Calculated properties

Formula, Space group, Case, Functional, Result
AlZr2Ti, No. 123, lattice fixed to that of MgZr2Ti, PBEsol+SOC, "near-Fermi-level density of states (DOS, window half-width ≈ 0.2 eV) 1.258 states/eV per atom; avg. Fermi velocity vF 2.417 10⁵ m/s"
MnNiIrPt, No. 47, lattice fixed to that of VNiIrPt, HISS, "near-Fermi-level density of states (DOS, window half-width ≈ 0.2 eV) 0.415 states/eV per atom; spin polarization near the Fermi level -29.66 %; largest atomic spin magnetic moment 4.297 μB"